DFT results

| formula | case | functional | remark | result |
|---|---|---|---|---|
| the gas-phase reaction Mo(NtBu)2(OiPr)2 → Mo(NtBu)2H(OiPr) + Me2CO | - | PBE0-D3(BJ) | not checked against measurements | enthalpy of activation, ΔH‡, at T = 298 K for one step 149.0 kJ mol⁻¹; ΔS^‡ for one step at 298 K, 1 bar 2 J/(mol K) |
| homogeneous gas reaction in which SiCl(CH3)3 and AlH3 swap ligands to yield SiHCl(CH3)2 and AlH2(CH3) | - | PBE0-D3(BJ)//ωB97X-D3(BJ) | not checked against measurements | activation enthalpy at 298 K relative to the separated reactants on the singlet surface 78.9 kJ mol⁻¹ |
| gas-phase reaction Zr(OEt)4 + HF → ZrF(OEt)3 + EtOH | - | CCSD(T)//PBE0-D3(BJ) | not checked against measurements; the saddle lies below the separated products; the reactants first form a complex; the barrier from the reactants' complex may be much higher | enthalpy of activation at 298 K (one step, relative to separated reactants) -39.5 kJ mol⁻¹ |
| the gas-phase reaction MoOF4 + SiH3NHSiH3 → MoO(N(SiH3)2)F3 + HF | second reactant: a molecular model of an imide bridge; surface modeled: silicon nitride | r2SCAN-D4//ωB97X-D3(BJ) (ωB97X-V for some structures) | not checked against measurements; the saddle lies below the separated products | activation enthalpy at 298 K relative to the separated reactants on the singlet surface 35.3 kJ mol⁻¹ |
| bimolecular oxidative-addition reaction between PtCl2(CO)(g) and CH3OH(g) producing PtH(CH3O)Cl2(CO)(g) | - | ωB97M-V//ωB97X-D3(BJ) | this method missed its lab check on activation energies | activation enthalpy at 298 K relative to the separated reactants on the singlet surface 75.8 kJ mol⁻¹ |
| gas-phase protolysis InCp + HCOOH → In(HCOO) + CpH | - | CCSD(T)//ωB97X-D3(BJ) | the same calculation in ωB97M-V missed its lab check on activation energies; its basis overbinds saddles with such heavy atoms, so the barrier is probably too low | activation enthalpy at 298 K relative to the separated reactants on the singlet surface 55.7 kJ mol⁻¹ |
| gas-phase reaction MoCp2H2 + NH3 → MoCpH2(NH2) + CpH | - | PBE0-D3(BJ) | not checked against measurements; the saddle lies below the separated products; the barrier from the reactants' complex may be much higher | enthalpy of activation at 298 K (one step, relative to separated reactants) 194.3 kJ mol⁻¹; entropy of activation at 298 K and 1 bar (elementary step, from separated reactants) -151 J/(mol K) |
| gas-phase oxidative addition IrCp(CO) + SiH2Cl2 → Ir(SiH2Cl)CpCl(CO) | - | PBE0-D3(BJ)//ωB97X-D3(BJ) | the same calculation in ωB97M-V missed its lab check on activation energies; a lower saddle may exist; strong spin-orbit coupling is left out | H(TS) − H(separated reactants) at 298 K on the triplet (S = 1) surface 11.9 kJ mol⁻¹ |
| the gas-phase reaction Sr(dmap)2 + H2O → Sr(OH)(dmap) + Hdmap | dmap: 1-dimethylamino-2-propoxo | ωB97M(2)//PBE0-D3(BJ) | not checked against measurements; the saddle lies below the separated products; the reactants first form a complex; the barrier from the reactants' complex may be much higher | enthalpy of activation at 298 K (one step, relative to separated reactants) -92.2 kJ mol⁻¹ |
| gas-phase reaction HfI4 + cyclo[NHSiH2NHSiH2] → Hf(cyclo[NSiH2NHSiH2])I3 + HI | second reactant: a molecular model of a silazane ring of two Si; surface modeled: silicon nitride | PBE0-D3(BJ)//ωB97X-D3(BJ) | not checked against measurements; a structure keeps a stray imaginary mode | activation enthalpy at 298 K relative to the separated reactants on the singlet surface 30.6 kJ mol⁻¹ |
| gas-phase reaction CrO2Et2 → CrO2HEt + C2H4 | - | PBE0-D3(BJ)//ωB97M-V | not checked against measurements | enthalpy of activation, ΔH‡, at T = 298 K for one step 147.4 kJ mol⁻¹ |
| gas-phase reaction SnCl4 + H2O → SnCl3(OH) + HCl | - | r2SCAN-D4//PBE0-D3(BJ) | not checked against measurements; the saddle lies below the separated products; the barrier from the reactants' complex may be much higher | enthalpy of activation at 298 K (one step, relative to separated reactants) 45.0 kJ mol⁻¹ |
| gas-phase reaction AlMe2(NEt2) → AlHMe2 + EtN=CHMe | - | ωB97M-V//PBE0-D3(BJ) in PySCF | not checked against measurements; the saddle lies below the separated products | enthalpy of activation, ΔH‡, at T = 298 K for one step 140.9 kJ mol⁻¹ |
| gas-phase protolysis ScCp3 + HI → ScCp2I + CpH | - | PBE0-D3(BJ)//ωB97X-D3(BJ) | the same calculation in ωB97M-V missed its lab check on activation energies | activation enthalpy at 298 K relative to the separated reactants on the singlet surface -5.5 kJ mol⁻¹ |
| gas-phase reaction of TaF5 with CH3CH(CH3)OH to form Ta(CH3CH(CH3)O)F4 by proton transfer and HF elimination | - | PW6B95-D3(BJ)//ωB97X-D3(BJ) | the same calculation in ωB97M-V missed its lab check on activation energies; the saddle lies below the separated products | activation enthalpy at 298 K relative to the separated reactants on the singlet surface -14.8 kJ mol⁻¹ |
| gas-phase reaction MoO2Br2 + C6H5OH → MoO2(OC6H5)Br + HBr | second reactant: a molecular model of a phenolic hydroxyl; surface modeled: an oxidised carbon mask, or a resist | PBE0-D3(BJ)//ωB97X-D3(BJ) | not checked against measurements | activation enthalpy at 298 K relative to the separated reactants on the singlet surface 42.9 kJ mol⁻¹ |
| gas-phase reaction Ni(tmeda)Cl2 → Ni(CH3N(CH2)CH2CH2N(CH3)CH3)Cl + HCl | tmeda: tetramethylethylenediamine | RPBE//PBE0-D3(BJ) | the same calculation in ωB97M-V missed its lab check on main-group barriers; the saddle lies below the separated products; a bond opens before this saddle, over an unknown barrier | ΔH‡ at 298 K for one step 153.0 kJ mol⁻¹ |
| the gas-phase reaction AsH2(OiPr) → AsH3 + Me2CO | - | PBE0-D3(BJ) | not checked against measurements | enthalpy of activation, ΔH‡, at T = 298 K for one step 255.4 kJ mol⁻¹; ΔS^‡ for one step at 298 K, 1 bar -5 J/(mol K) |
| the gas-phase abstraction Ru(cymene)(chd) + OH → Ru(cyclo[C(C(CH3)2)CHCHC(CH3)CHCH])(chd) + H2O | chd: 1,3-cyclohexadiene, cymene: p-cymene | PBE0-D3(BJ)//ωB97X-D3(BJ) | the same calculation in ωB97M-V missed its lab check on activation energies | Δ‡H at 298 K (doublet PES, referenced to separated reactants) -56.9 kJ mol⁻¹ |
| gas-phase reaction B(NiPr2)3 → BH(NiPr2)2 + iPrN=CMe2 | - | PBE0-D3(BJ) | not checked against measurements | enthalpy of activation, ΔH‡, at T = 298 K for one step 249.7 kJ mol⁻¹; ΔS^‡ for one step at 298 K, 1 bar 7 J/(mol K) |
| gas-phase reaction In(NMe2) → InH + MeN=CH2 | - | CCSD(T)//PBE0-D3(BJ) | not checked against measurements; the saddle lies below the separated products | enthalpy of activation, ΔH‡, at T = 298 K for one step 133.8 kJ mol⁻¹ |
| bimolecular oxidative-addition reaction between CuI(g) and SiH2Cl2(g) producing Cu(SiH2Cl)ClI(g) | - | ωB97M-V//ωB97X-D3(BJ) | this method missed its lab check on activation energies | H(TS) − H(separated reactants) at 298 K on the triplet (S = 1) surface 221.9 kJ mol⁻¹ |
| the gas-phase reaction Zr(NHtBu)(OMe)3 → Zr(NH2)(OMe)3 + Me2C=CH2 | - | ωB97M-V//PBE0-D3(BJ) | not checked against measurements | enthalpy of activation, ΔH‡, at T = 298 K for one step 288.0 kJ mol⁻¹; single-step barrier height in Gibbs free energy at 298 K and 1 bar 287 kJ mol⁻¹; single-step barrier height in Gibbs free energy at 500 K and 1 bar 286 kJ mol⁻¹; single-step barrier height in Gibbs free energy at 700 K and 1 bar 285 kJ mol⁻¹ |
| gas-phase formation of Ir(NH2NH)F5 and HF from IrF6 and N2H4 by protonolysis | - | PBE0-D3(BJ)//ωB97X-D3(BJ) | the same calculation in ωB97M-V missed its lab check on activation energies; strong spin-orbit coupling is left out | ΔH‡ for the quartet channel at T = 298 K referenced to the isolated reactants -37.4 kJ mol⁻¹ |